With rSCAN, we obtain for NaClF2 [R-3m] a calculated minimum direct band gap of 2.829 eV.